DFT results

formula	space group	case	method	remark	result
ZrBrCl	P21/m	sheet, 2 layers	mBEEF	-	hole mass (harmonic mean over directions) 0.948 m_e
Mg3CdZn2Te6	P1	S substituting for Te (site 5 of 6), 1 in 24	optPBE-vdW	doubtful: it includes the strain energy of another functional's geometry	substitution energy -0.99 eV